Relaxed structures from a DFT study of the aqueous oxidation of the Si-Ge bond of SiH2(GeH3)-GeH3 (a cluster model of SiGe) by HOCl; 3 further explicit waters

They can include metastable forms and fragments. Learned potentials proposed many of the starting structures.

The reactants' complex (1 Cl, 2 Ge, 15 H, 4 O and 1 Si atoms, singlet), relaxed in B3LYP-D4 in a continuum of water:
23
pbc="F F F"
Ge 0.128 0.355 -2.712
Si -0.879 -1.202 -1.201
Ge 0.759 -2.746 -0.395
O 0.14 -0.474 2.358
Cl 0.955 -0.6 3.85
O -0.263 2.748 0.238
O 1.666 0.941 0.849
O -1.843 1.535 2.152
H 1.549 0.728 -2.242
H 0.238 -0.251 -4.127
H -0.698 1.657 -2.807
H -1.962 -1.945 -1.901
H -1.495 -0.471 -0.064
H 2.019 -2.001 0.087
H 0.221 -3.598 0.774
H 1.182 -3.706 -1.529
H 0.788 0.041 1.752
H -0.644 2.632 -0.646
H -0.926 2.361 0.861
H 1.024 1.623 0.517
H 1.964 0.456 0.063
H -2.668 1.153 1.817
H -1.254 0.766 2.306

The products' complex (1 Cl, 2 Ge, 15 H, 4 O and 1 Si atoms, singlet), relaxed in B3LYP-D4 in a continuum of water:
23
pbc="F F F"
Ge -2.471 -1.503 0.318
Si -1.158 0.258 1.263
Ge 1.22 -1.379 2.618
O 0.431 -0.214 1.425
Cl -0.639 2.234 -3.385
O 0.358 -0.563 -2.56
O 1.848 0.319 -0.694
O 1.514 2.789 -1.246
H -1.843 -2.019 -0.995
H -3.899 -1.011 0
H -2.578 -2.7 1.286
H -1.695 0.647 2.594
H -1.154 1.444 0.372
H 2.716 -1.145 2.397
H 0.718 -0.95 4.002
H 0.748 -2.782 2.216
H 1.355 0.113 0.167
H -0.382 -1.058 -2.169
H -0.04 0.294 -2.875
H 1.762 1.338 -0.852
H 1.278 -0.107 -1.449
H 1.121 3.284 -0.509
H 0.791 2.712 -1.925

An intermediate (1 Cl, 2 Ge, 15 H, 4 O and 1 Si atoms, singlet), relaxed in B3LYP-D4 in a continuum of water:
23
pbc="F F F"
Ge -0.312 -3.85 1.019
Si 0.576 -1.626 0.297
Ge -1.59 -0.58 0.435
O 1.211 0.184 -0.269
Cl 2.906 0.309 -0.587
O 0.684 2.386 1.185
O -0.313 3.512 -0.812
O 0.014 1.516 -2.286
H -1.395 -4.499 0.099
H 0.795 -4.953 1.096
H -0.969 -3.908 2.436
H 1.102 -2.154 -0.991
H 1.544 -1.549 1.426
H -2.107 -0.736 1.886
H -2.57 -1.37 -0.465
H -1.73 0.911 0.062
H 0.016 2.196 1.864
H 0.879 1.509 0.749
H 0.231 4.272 -1.084
H 0.092 3.117 0.084
H -0.182 2.736 -1.518
H 0.47 0.933 -1.616
H 0.648 1.644 -3.009

The products' complex (1 Cl, 2 Ge, 15 H, 4 O and 1 Si atoms, singlet), relaxed in B3LYP-D4 in a continuum of water:
23
pbc="F F F"
Ge 3.351 -0.528 -0.241
Si 1.396 -1.725 0.442
Ge -1.075 -0.016 -2.278
O 0.405 -0.763 1.364
Cl -2.4 1.766 -2.526
O -2.35 -0.806 1.571
O 0.355 1.86 0.963
O -2.38 1.865 0.871
H 4.192 -0.087 0.975
H 2.967 0.737 -1.037
H 4.239 -1.41 -1.144
H 0.67 -2.215 -0.763
H 1.746 -2.908 1.267
H -0.948 -0.596 -3.689
H -1.828 -0.915 -1.3
H 0.231 0.557 -1.727
H 0.433 0.227 1.209
H -1.37 -0.907 1.543
H -2.594 -0.953 2.497
H 0.696 2.031 0.072
H -0.629 1.964 0.887
H -2.636 1.913 -0.065
H -2.471 0.909 1.112
